{"compound": "Mg(NH₃)₂Cl₂", "space_group": "Imma", "method": "r²SCAN+rVV10", "heat capacity per unit mass at constant volume and 298 K [J/g·K]": 1.17}
{"compound": "rubidium europium fluoride (RbEu₃F₁₀)", "space_group": "Fm3̄m", "method": "r²SCAN", "heat capacity per unit mass at constant volume and 298 K [J/g·K]": 0.426}
{"compound": "AcOBr", "space_group": "P4/nmm", "method": "r²SCAN", "heat capacity per unit mass at constant volume and 298 K [J/g·K]": 0.212}
{"compound": "strontium tantalum nitride (Sr₂TaN₃)", "space_group": "C2/c", "method": "r²SCAN", "heat capacity per unit mass at constant volume and 298 K [J/g·K]": 0.305}
{"compound": "GeSe₂", "space_group": "Fdd2", "method": "r²SCAN+rVV10", "heat capacity per unit mass at constant volume and 298 K [J/g·K]": 0.304}
{"compound": "Cu₂Sc₂Ge₄O₁₃", "space_group": "P2₁/m", "method": "r²SCAN", "heat capacity per unit mass at constant volume and 298 K [J/g·K]": 0.533}
{"compound": "copper magnesium indium telluride (CuMgInTe₃)", "space_group": "Cm", "method": "r²SCAN+rVV10", "heat capacity per unit mass at constant volume and 298 K [J/g·K]": 0.245}
{"compound": "lead lanthanum vanadium oxide (PbLa₃VO₈)", "space_group": "Cmcm", "method": "r²SCAN", "heat capacity per unit mass at constant volume and 298 K [J/g·K]": 0.329}
{"compound": "silver scandium selenide (AgScSe₂)", "space_group": "P2₁2₁2₁", "method": "r²SCAN", "heat capacity per unit mass at constant volume and 298 K [J/g·K]": 0.308}
{"compound": "La2OS2", "space_group": "Cmc21", "method": "r²SCAN", "heat capacity per unit mass at constant volume and 298 K [J/g·K]": 0.319}
{"compound": "Be₂Si₂AsP₃", "space_group": "C2", "method": "r²SCAN", "heat capacity per unit mass at constant volume and 298 K [J/g·K]": 0.629}
{"compound": "PtS₂O₆F₂", "space_group": "P3̄", "method": "r²SCAN+rVV10", "heat capacity per unit mass at constant volume and 298 K [J/g·K]": 0.465}